rev-vdW-DF2//r2SCAN+rVV10 run on fluorinated α-Al2O3(0001), θ(F) = 15.3 nm⁻², reaction AlCl* + F* + SiCl4(g) → AlCl2* + SiFCl3(g) at a top Al atom (originally bonded to 3 O and 3 F), 1.37 nm² surface cell (remark: not checked against measurements; a state may be metastable) finished: reaction energy of the ligand's uptake = 0.79 eV